Compound	Space group	Case	Functional	Remark	Result
hafnon (hafnium orthosilicate)	-	Ti atom occupying a Hf lattice site (TiHf), charge -1, spin 1/2, about D2d symmetry, nucleus: O with 1 Si at 1.61 Å, 1 Ti at 2.12 Å and 1 Hf at 2.20 Å, 2.12 Å from the atom with the most spin, mean of 4 alike	PBEsol on HSE06 geometries	-	¹⁷O hyperfine coupling (Axx + Ayy + Azz)/3 7.21 MHz; ¹⁷O anisotropic hfi parameter (A∥ − a)/2 -1.74 MHz; ¹⁷O nuclear quadrupole coupling e²Qq/h 2.82 MHz; Voronoi spin population of the atom 0.020 electrons
amorphous In-Ga-Zn oxide (In:Ga:Zn = 1:3:6)	-	Zn atom (with a share of the trapped electrons; neighbours O at 1.99, 2.05 and 2.05 Å; nearest metal Zn at 2.51 Å; 4.37 Å from the defect) at interstitial H (charge -1; as a hydroxyl; nearest metals Zn at 2.5 Å, Ga at 2.5 Å, Zn at 2.5 Å, Ga at 2.7 Å and Zn at 3.0 Å)	LAK on r²SCAN geometries	such values missed their lab check; a learned potential made the glass; metals trap two of the electrons, and in HSE06 such forms are almost never as stable as charge +1; includes a lasting rearrangement of the glass	⁶⁷Zn quadrupole coupling constant (C_Q) 7.3 MHz; electric field gradient asymmetry parameter 0.60
m-HfO2 (001) slab in vacuum (P21/c, 6 cation layers)	-	2×1 cell, bare, 1 Ba and 1 V_O per 53 Å² cell with Ba substituted for Hf, dopants in the middle layers	r²SCAN+rVV10	not checked against measurements; the k-mesh can miss a band edge	depth of the valence band maximum below the higher of the two surface vacuum levels 7.39 eV; ionization energy of the surface with the lower vacuum level 7.28 eV; EA (higher-vacuum-level surface) 3.31 eV; electron affinity of the surface with the lower vacuum level 3.20 eV; computed electronic band gap (counting any surface states) 4.1 eV
amorphous gallium zinc oxide with an atomic Ga:Zn ratio of 1:5	-	Zn atom (bonded to 4 O; 3.19 Å from the defect) at an O vacancy (charge +2; the missing O was bonded to 1 Ga and 3 Zn; nearest metals Zn at 1.8 Å, Zn at 2.1 Å, Zn at 2.3 Å, Ga at 2.5 Å and Zn at 3.2 Å)	HSE06 on r²SCAN geometries	such values missed their lab check; a learned potential made the glass	⁶⁷Zn quadrupole coupling constant (C_Q) 36.0 MHz
rutile GeO2	P42/mnm	As on Ge's site next to As on Ge's site, charge +1, spin 1/2, about C2v symmetry, nucleus: O with 3 Ge at 1.87 to 1.90 Å, 4.34 Å from the atom with the most spin, mean of 2 alike	PBEsol on HSE06 geometries	this charge is never the stable one	¹⁷O hyperfine coupling (Axx + Ayy + Azz)/3 -21.6 MHz; ¹⁷O anisotropic hfi parameter (A∥ − a)/2 -1.28 MHz; ¹⁷O nuclear quadrupole coupling e²Qq/h 7.84 MHz; Voronoi spin population of the atom 0.010 electrons
θ-Al2O3	C2/m	N on O's site next to a vacancy of Al, charge +1, spin 1/2, on the Al site with 4 O at a mean 1.77 Å and the O site with 3 Al at a mean 1.83 Å, about C1 symmetry, nucleus: O with 1 N at 1.20 Å and 2 Al at 2.00 to 2.07 Å, 1.2 Å from the atom with the most spin	r²SCAN on HSE06 geometries	-	Voronoi spin population of the atom 0.166 electrons
hexagonal boron nitride	-	pair made of B on the N site and a Mg atom occupying a B lattice site (BN–MgB), at the measured lattice, charge +2, spin 1/2, about Cs symmetry, nucleus: B with 3 N at 1.43 to 1.48 Å, 2.52 Å from the atom with the most spin, mean of 2 alike	HSE06	-	¹¹B nuclear quadrupole coupling eQV_zz/h 3.72 MHz; asymmetry parameter η 0.23; Voronoi spin population of the atom 0.012 electrons; site-projected net spin of s character (PAW sphere) 0.003 electrons; integrated p spin density inside the atomic PAW sphere 0.008 electrons
osmium monosilicide (OsSi)	#221	suspended 0.48 nm diameter [110]-oriented nanowire, modeled as a periodic Os3Si3 cell of 6 atoms	r²SCAN	this method missed its lab check on elements' work functions; partly reconstructed from the ideal cut; counted from a Fermi level inside its gap	Φ 4.56 eV